Formula, Space group, System, Method, Remark, Highest zone-center phonon frequency [cm⁻¹]
rhombohedral Ca3Sb2S4Te2, R-3m, -0.75% biaxial strain in the (0001) plane, MACE-MPA-0+D3(BJ) (machine-learned potential), without LO-TO splitting, 300
trigonal In2Al2PAs3, P3m1, -1.2% biaxial strain in the (10-10) plane, HSE06, without LO-TO splitting, 440